| compound | case | functional | remark | ⁷¹Ga quadrupole coupling constant (C_Q) [MHz] | EFG asymmetry parameter η |
|---|---|---|---|---|---|
| am-InGaZnO4 | Ga atom (bonded to 4 O; 3.48 Å from the defect) at an O vacancy (charge 0; the missing O was bonded to 3 In and 1 Ga; nearest metals In at 1.7 Å, In at 2.2 Å, Ga at 2.2 Å, In at 2.3 Å and Ga at 3.5 Å) | DFT-r2SCAN | such values missed their lab check; a learned potential made the glass; it may ionize in a larger cell | 23.4 | 0.68 |
| am-Ga2O3 | Ga atom (bonded to 4 O; 2.43 Å from the defect) at an O vacancy holding two H (charge +2; as one H on metal and a hydroxyl; the missing O was bonded to 3 Ga; nearest metals Ga at 1.8 Å, Ga at 1.9 Å, Ga at 2.4 Å, Ga at 3.1 Å and Ga at 3.5 Å) | DFT-r2SCAN | such values missed their lab check; a learned potential made the glass | -13.1 | 0.74 |